DFT results

[r²SCAN] Zr3Ti3RuBi2 (space group P-62m): magnetic moment = 0.00 μB per atom